Simulation summary

HISS run on ZnSnBi2 [I-42d] (remark: without LO-TO splitting) finished: highest zone-center phonon = 176 cm-1
PBEsol run on orthorhombic CaLaGaSi [Amm2] finished: lowest optical phonon at the zone centre (negative if imaginary) = 111.6 cm⁻¹, electron-phonon coupling constant λ = 0.246, electrons' mean free path at 300 K = 6.688 nm
r²SCAN run on Sr3Li2Mg2P4 [P-3m1] finished: calculated smallest direct gap = 2.186 eV
M06-SX run on tetragonal gallium orthoniobate [I4̄m2] finished: calculated smallest direct gap = 4.092 eV
PBEsol run on trigonal Rb₂InScS₄ [P3̄m1] finished: lowest optical phonon at the zone centre (negative if imaginary) = 48.38 cm⁻¹, mean electronic relative permittivity = 5.750, long-wavelength refractive index (mean over directions) = 2.398, birefringence (extraordinary less ordinary index) = -0.308
PBEsol run on trigonal Nb₅WC₃ [P3m1] finished: elastic constant C44 = 87.73 GPa, Poisson's ratio (Hill average) = 0.297, longitudinal speed of sound in a polycrystal = 6.588 km/s, transverse speed of sound in a polycrystal = 3.537 km/s, elastic Debye temperature = 493.2 K
WC run on trigonal Ti₂Nb₂VN₅ [P3m1] finished: density of states within about 0.2 eV of the Fermi level = 0.517 states/eV per atom
r²SCAN run on hexagonal BaMgCd [P6̄m2] finished: formation energy = -0.19 eV/atom
r²SCAN run on orthorhombic HfPd₅ [Cmmm], on the lattice of VPd5 finished: mean distance to the nearest neighbour = 2.730 Å, mean distance from the Hf site to its 12 nearest neighbours = 2.742 Å
RPA@r2SCAN run on tetragonal Pt₂Ge [I4/mmm] finished: formation energy = -0.38 eV/atom
PBEsol run on tetragonal ScBiSe [P4/nmm] finished: density of states within about 0.4 eV of the Fermi level = 0.471 states/eV per atom, highest zone-centre vibration of the computed cell = 238.7 cm⁻¹
r2SCAN+D3(BJ)-ATM run on orthorhombic W₂NbIr [Ama2] finished: density of states within about 0.2 eV of the Fermi level = 0.925 states/eV per atom